We ran r2SCAN meta-GGA on H interstitial defect in amorphous SnO2 (156-atom model no. 1) (remark: a learned potential made the glass; not checked against measurements) and found that its ⟨E⟩ over all O sites minus E of the most stable configuration found, charge state +1 is 1.02 eV and its std. dev. of E over all O sites, charge state +1 is 0.49 eV.
When amorphous indium tin oxide (In:Sn = 9:1 in atomic ratio) with interstitial hydrogen (153-atom model no. 4) is calculated with r2SCAN meta-GGA (remark: a learned potential made the glass; not checked against measurements), the ⟨E⟩ over all O sites minus E of the most stable configuration found, charge state +1 is 0.72 eV and the std. dev. of E over all O sites, charge state +1 is 0.36 eV.